First-principles data

DD-r²SCAN run on InGaZnO4 (indium gallium zinc oxide) (space group P2/m), defect pair of a vacant oxygen site and zinc-site aluminum, ordered cation arrangement, at the O site with 3 In and 1 Zn nearest neighbours, mean distance 2.12 Å, net magnetization 1 μB in charge state +2 and 0 μB in charge state +1, metastable structure in charge state +1 (remark: one charge is never the lowest (negative U); the pair isn't bound at some charges) finished: charge-state transition level (2+/+) referenced to the VBM = 3.12 eV, charge-state transition level (2+/+) under the CBM = 0.96 eV
r²SCAN+rVV10 run on (101) surface of α-cristobalite SiO2 with a single-silanol density of 4.9 nm⁻², etch step (*O)2SnF2 + HF(g) + H2O(g) → (*O)SnF3···*OH + H2O(g) (HF adding across the Sn-O back bond, with H2O as the proton's relay; once the site has reacted with 1 HF; Sn in place of the reacting Si atom; the site also has a dative bond to *OH), 1.63 nm² surface cell (remark: a lower adsorbed state, with the proton already passed, may exist) finished: E_coads(with ZPE) − E_coads(without ZPE) for both molecules before reaction = 0.15 eV